YScS3 [Pnma, No. 62] by r2SCAN => formation energy -2.30 eV/atom
K2Zn3Po4 [Ibam, No. 72], nonmagnetic calculation by r2SCAN => formation energy -0.61 eV/atom
TmPtScO5 [Cm, No. 8] by r2SCAN => formation energy -2.73 eV/atom
SrFe2SiO5 [P212121] by r²SCAN+U => formation energy -2.41 eV/atom
TaPt2B [P4/nmm, No. 129] by r2SCAN => formation energy -0.40 eV/atom
HgNi8O9 [R-3m, No. 166] by r²SCAN+U => formation energy -1.14 eV/atom
MgRu5 [Cmcm, No. 63] by r2SCAN => formation energy 0.05 eV/atom
K3SbTe3Se [R3m, No. 160] by r²SCAN+rVV10 => formation energy -0.86 eV/atom
3C-BaOsO3, nonmagnetic calculation by r2SCAN => formation energy -1.88 eV/atom
Mg2VSe4F [P21/m, No. 11] by r²SCAN+rVV10 => formation energy -1.45 eV/atom
Sr2Sc2O5 [C2/m, No. 12] by r2SCAN => formation energy -3.42 eV/atom
Hf2TaC [P4/nmm] by r2SCAN => formation energy -0.52 eV/atom